Computed values

the Σ5 (210)[001] symmetric tilt CSL boundary in L1₂ Al₃Sc with Sc substituted by Ru (substituted for Sc where the boundary is most open, one solute atom per 1.12 nm² of grain boundary) was studied in r²SCAN (remark: not checked against measurements), where its segregation energy relative to a substitutional site in bulk Al₃Sc (negative = favorable segregation) equals -0.47 eV.
Within RPBE, S substitution for Al at the coincidence-lattice interface between Al₃Sc(111) and O-terminated α-quartz SiO₂(0001) (0.87 nm² of interface per solute atom, surface cell ratio 3:4, relative rotation 30°, residual SiO₂ strain 1.7% / 1.7%) (remark: not checked against measurements; an idealized interface, with no sites tried inside the SiO2; the partner has distorted; a lower structure may exist) is found to have an energy change on moving the solute from a substitutional site in bulk Al₃Sc to the most stable segregation site of -2.75 eV.